Simulation summary

monoclinic ordered Ge$_{0.125}$Si$_{0.875}$ (space group #6), B on the Si site ($\mathrm{B_{Si}}$) (site 1 of 7), 1 of 28 replaced by AM05 (remark: doubtful: it includes the strain energy of another functional's geometry) → ΔE$_{sub}$ 0.69 eV
tetragonal ordered Nb$_{0.5}$Ta$_{0.5}$C (space group #123), Pb on the Ta site ($\mathrm{Pb_{Ta}}$), 1 of 8 replaced by PBEsol (remark: doubtful: it includes the strain energy of another functional's geometry) → ΔE$_{sub}$ 8.17 eV
trigonal TaNbN (space group #157), O on the N site ($\mathrm{O_{N}}$) (site 1 of 2), 1 of 9 replaced by PBEsol → ΔE$_{sub}$ -0.35 eV
cubic ordered Mg$_{0.5}$Hg$_{0.5}$In$_{2}$S$_{4}$ (space group #216), Au on the Hg site ($\mathrm{Au_{Hg}}$), 1 of 4 replaced by r²SCAN+rVV10 (remark: doubtful: it includes the strain energy of another functional's geometry) → ΔE$_{sub}$ 1.50 eV
cubic Zr$_{4}$Co$_{7}$Si$_{6}$ (space group #229), Cu on the Co site ($\mathrm{Cu_{Co}}$) (6-fold site), 1 of 14 replaced by PBEsol → ΔE$_{sub}$ 1.44 eV
rhombohedral ordered Ge$_{0.75}$Si$_{0.25}$ (space group #160), P on the Si site ($\mathrm{P_{Si}}$), 1 of 7 replaced by vdW-DF-cx (remark: doubtful: it includes the strain energy of another functional's geometry) → ΔE$_{sub}$ 0.50 eV
γ-P$_{3}$N$_{5}$, Ge on the P site ($\mathrm{Ge_{P}}$) (4-fold site), 1 of 12 replaced by LDA (remark: doubtful: it includes the strain energy of another functional's geometry) → ΔE$_{sub}$ 3.67 eV
monoclinic GeSi$_{2}$N$_{4}$ (space group #11), C on the N site ($\mathrm{C_{N}}$) (site 3 of 4), 1 of 16 replaced by WC (remark: doubtful: it includes the strain energy of another functional's geometry) → ΔE$_{sub}$ 3.47 eV
trigonal ordered Hf$_{0.5}$Ti$_{0.5}$S$_{2}$ (space group #164), Nb on the Ti site ($\mathrm{Nb_{Ti}}$), 1 of 4 replaced by r²SCAN+D3(BJ) → ΔE$_{sub}$ 1.08 eV
InGaN2 (space group P3m1), Si substituting for N (next to 1 Ga and 3 In), under +0.75% of biaxial strain in the (0001) plane (on the ordered crystal's own axes), 1 in 18 by LDA → ΔE$_{sub}$ 5.07 eV
tetragonal MgRuSn$_{4}$ (space group #140), Pt on the Ru site ($\mathrm{Pt_{Ru}}$), 1 of 4 replaced by SevenNet-0 (machine-learned potential) → ΔE$_{sub}$ -0.72 eV
tetragonal TiO$_{2}$ (space group #141), In on the Ti site ($\mathrm{In_{Ti}}$), 1-in-8 doping, with +2.4% equibiaxial strain parallel to (001) by PBE (remark: doubtful: it includes the strain energy of another functional's geometry) → ΔE$_{sub}$ 7.27 eV
monoclinic Nb$_{2}$CN (space group #6), W on the Nb site ($\mathrm{W_{Nb}}$) (site 5 of 8), 1 of 16 replaced by PBEsol (remark: doubtful: the cells may differ in a second way, such as a distortion that only some of them made, so their differences needn't come from the stated change) → ΔE$_{sub}$ 1.75 eV
SrLaAlO4 (space group I4mm), Hg substituting for Al, 1 in 5 by PET-OMat-S+D3(BJ) (machine-learned potential) → ΔE$_{sub}$ 9.95 eV
rhombohedral BiAlO$_{3}$, Pb on the Bi site ($\mathrm{Pb_{Bi}}$), 1 of 8 replaced by LDA (remark: doubtful: it includes the strain energy of another functional's geometry) → ΔE$_{sub}$ 1.00 eV
NaCl-type LaSe, P on the Se site ($\mathrm{P_{Se}}$), 1 of 16 replaced by LDA → ΔE$_{sub}$ 0.64 eV